Simulation summary

1. monoclinic Nb₆CP₂ (1 1 0) surface (C2/m), slab thickness = 12.7 Å: HSE06 hybrid DFT average DOS within approximately ±0.2 eV of the Fermi level 0.431 states/eV per atom
2. monoclinic SrTeO₄ (0 1 0) surface (P2/c), slab thickness = 12.1 Å: DFT-LDA calculated Eg (direct) 2.017 eV
3. NbRhPtPd (I-4m2), Ir substituting for Rh, 20% Ir: DFT-LDA average DOS within approximately ±0.4 eV of the Fermi level 0.697 states/eV per atom
4. hexagonal Ti₅Si₃, antimony-for-titanium substitution (15-fold site), substitution level 1/20: r2SCAN meta-GGA cell length a 7.465 Å, c 5.129 Å, average distance from the dopant site to its 15 nearest neighbors 3.057 Å, volumetric strain based on volume per atom 0.989 %